DFT results

[DFT (PBEsol)] Mo3Ru3Co (space group R3m), +1.5% biaxial strain in the (0001) plane: strain normal to the (0001) plane = -0.965 %
[DFT (PBE)] yttrium scandium indium nitride (Y2ScInN4) (space group R3m), ε_biax = -1.5% in the (0001) plane: strain normal to the (0001) plane = 0.777 %
[DFT (PBEsol)] intermetallic Fe3Co10Pt (space group P3m1), ε_biax = +2% in the (0001) plane: strain normal to the (0001) plane = -1.328 %
[DFT (PBEsol)] CdSnSbBi (space group R3m), ε_biax = +1.5% in the (0001) plane: strain normal to the (0001) plane = -1.298 %